DFT results

1. tetragonal intermetallic CaMgSn [P4/nmm, #129]: DFT-HSE06 theoretical band gap 0.15 eV
2. monoclinic KPt₇(CN)₁₅ [C2, #5]: DFT-r2SCAN volume 18.3 Å³ per atom